1. TiCo (Pnma), (100) slab, film thickness 5.2 Å: HISS work function 3.51 eV